AgRuF<sub>7</sub> in P6<sub>3</sub>mc
functional: r2SCAN+rVV10
calculated minimum vertical gap between the valence and conduction bands: 0.76 eV

Y<sub>2</sub>Al<sub>3</sub>Si<sub>2</sub> in C2/m
functional: r²SCAN
magnetic moment: 0.00 μB per atom

Gd<sub>2</sub>Pd<sub>5</sub>Pt in P4/mmm
functional: r²SCAN
heat of formation: -0.88 eV/atom

SbAsS<sub>3</sub> in P2<sub>1</sub>/c
functional: r2SCAN+rVV10
volumetric mass density: 3.91 g/cc
formation energy with respect to competing phases: 18 meV/atom
atomisation energy per atom: 3.25 eV/atom
experiment: density = 3.92 g/cm³ (getchellite)

Na4CoO4 in P-421c
functional: r²SCAN
maximum on-site magnetic moment: 2.97 μB
μ_0M_s: 0.50 T
energy of the lowest non-ferromagnetic order relative to the ferromagnetic state: 1 meV per magnetic atom

CoFeF<sub>6</sub> in P2<sub>1</sub>/c
functional: r2SCAN+U
magnetic moment: 0.12 μB per atom

SrCaFe<sub>4</sub>As<sub>4</sub> in Cmmm
functional: r²SCAN
V/N: 19.3 Å^3/atom

Pd<sub>5</sub>ZnP in P4/mmm
functional: r²SCAN
heat of formation: -0.51 eV/atom